compound & theory & computed energy band gap [eV] \\
\hline
black orthorhombic PbCsI3 & hybrid DFT (HSE06) & 3.24 \\